Sn2STe [Amm2, #38] was studied in LDA (remark: doubtful: the gap is so narrow that the bands may be crossed or inverted), where its calculated smallest direct gap equals 0.378 eV.

Within r2SCAN, SnTiO3 [I4/m] is found to have a calculated smallest direct gap of 1.507 eV.

chalcopyrite-type CuPN2 (biaxially strained by +1.6% in the (100) plane, cell otherwise fixed) was studied in DD-PBE0, where its calculated smallest direct gap equals 3.574 eV.

Pb3O4 [P42/mbc] (-2.4% uniaxial strain along [110]) was studied in HSE06, where its calculated smallest direct gap equals 2.103 eV.

Within HSE06, Hg2Be2SeTe3 [P3m1, #156] (ε_biax = +2.4% in the (10-10) plane) is found to have a calculated smallest direct gap of 0.169 eV.

strontium pyroniobate [Cmc21, #36] was studied in SCAN, where its calculated smallest direct gap equals 3.329 eV. When it is measured, the band gap is 4.1 eV ((110) layered perovskite).

Ra2Sr2SiGe [P-4m2, #115] (lattice parameters set to Ba2Sr2SiGe values) was studied in AK13, where its calculated smallest direct gap equals 1.441 eV.

C8H7SbTe2 [P21, #4] (ε_biax = -0.5% in the (001) plane) was studied in rVV10 (remark: doubtful: the cell isn't fully relaxed), where its calculated smallest direct gap equals 0.729 eV.

CaInCl3 [R3m] was studied in GW (G0W0@r²SCAN), where its calculated smallest direct gap equals 6.119 eV.

CClN [Pmmn] (on the lattice of CBrN) was studied in evGW@r²SCAN, where its calculated smallest direct gap equals 10.98 eV.

MgZnSe2 [P3m1, #156] (+4.5% axial strain in the [0001] direction) was studied in PBEsol, where its calculated smallest direct gap equals 1.384 eV.

Within r2SCAN, Ga4AlInN6 [Cmmm, #65] (-0.8% axial strain in the [001] direction) is found to have a calculated smallest direct gap of 1.884 eV.

Within QSGW, K2MgCl2I2 [I4/mmm, #139] (at 2 gigapascals) is found to have a calculated smallest direct gap of 7.066 eV and a median energy of the optical transitions of 11.49 eV.

AgBC4As4 [P-43m, #215] was studied in HSE06, where its calculated smallest direct gap equals 3.627 eV, its hole mass (harmonic mean over directions) equals 2.244 m_e and its median energy of the optical transitions equals 5.260 eV.

KCN5O2 [Cc] was studied in HSE03, where its calculated smallest direct gap equals 4.051 eV.

Within SOGGA, CdHg3Zn4S8 [P3m1, #156] is found to have a calculated smallest direct gap of 0.319 eV.

Within MS-B86bl, ZnTiBr6 [R-3, #148] is found to have a calculated smallest direct gap of 1.599 eV.

Within GW (G0W0@PBE), Ge2SeTe [P21/m, #11] ([100]–[010] shear strain: +3.38%) (remark: doubtful: the step to a band edge, which was taken from another method's bands, may not hold here) is found to have a calculated smallest direct gap of 0.413 eV.

LiTlTiF6 [P312, #149] (biaxially strained by +3% in the (0001) plane, cell otherwise fixed) was studied in DD-r²SCANH, where its calculated smallest direct gap equals 7.769 eV.

PbZnS2 [I-42d, #122] was studied in AM05, where its calculated smallest direct gap equals 1.398 eV.

Within HSE06+D3(BJ), W2MoS4Te2 [Cm, #8] (+2% axial strain in the [010] direction) is found to have a calculated smallest direct gap of 1.817 eV.

Ca3GeO5 [P-43m, #215] (biaxially strained by -1.5% in the (001) plane, cell otherwise fixed) was studied in PBEsol, where its calculated smallest direct gap equals 2.746 eV.

Al2B6N5P3 [P3m1, #156] (ε = +2% along [1-100], all other strain components zero) was studied in HSE06, where its calculated smallest direct gap equals 1.728 eV and its median energy of the optical transitions equals 8.382 eV.

Within LDA, Cd2GeSiP4 [I-4, #82] is found to have a calculated smallest direct gap of 1.177 eV.